DFT results

[r2SCAN meta-GGA] Nb2TiC3 [C2/m], O substituting for C (site 1 of 2), 1 in 18: lattice parameter a = 5.430 angstrom, b lattice parameter = 9.414 angstrom, cell parameter along the c axis = 5.436 angstrom, average distance from the dopant site to its 6 nearest neighbors = 2.326 angstrom, atomic volume change ΔΩ/Ω_0 = 0.135 %
[r2SCAN meta-GGA] Ta4Ga2N [Pbam, orthorhombic]: lattice parameter a = 7.205 angstrom, b lattice parameter = 9.864 angstrom, cell parameter along the c axis = 3.039 angstrom
[r2SCAN meta-GGA] ScVPd14 [P4/mmm, tetragonal]: lattice parameter a = 5.518 angstrom, cell parameter along the c axis = 7.886 angstrom
[r2SCAN meta-GGA] chalcopyrite ZnGeAs2 [I-42d, tetragonal], Ni at the Zn position, 25% Ni-doped: lattice parameter a = 5.622 angstrom, cell parameter along the c axis = 11.14 angstrom, atomic volume change ΔΩ/Ω_0 = -2.312 %
[HSE06 hybrid DFT] calciotantite (CaTa4O11): lattice parameter a = 6.213 angstrom, cell parameter along the c axis = 12.27 angstrom [experimental value: a = 6.23, c = 12.22 Å (calciotantite)]
[r2SCAN meta-GGA] rhombohedral perovskite LaCuO3, Cl at the O position, 1-in-24 replacement: lattice parameter a = 5.548 angstrom, cell parameter along the c axis = 13.31 angstrom, average distance from the dopant site to its 2 nearest neighbors = 2.168 angstrom, atomic volume change ΔΩ/Ω_0 = 3.561 %
[r2SCAN meta-GGA] Cd4Zn2S5Se [P3m1, trigonal], Au at the Cd position (site 1 of 4), 1-in-12 replacement: lattice parameter a = 4.031 angstrom, cell parameter along the c axis = 20.25 angstrom, average distance from the dopant site to its 4 nearest neighbors = 2.532 angstrom, atomic volume change ΔΩ/Ω_0 = -0.845 %
[r2SCAN+D3(BJ)] Ta2Se [P4/nmm], Mg substituting for Ta (13-fold site), 1 in 16: lattice parameter a = 3.369 angstrom, cell parameter along the c axis = 9.965 angstrom, average distance from the dopant site to its 13 nearest neighbors = 3.001 angstrom, atomic volume change ΔΩ/Ω_0 = 0.903 %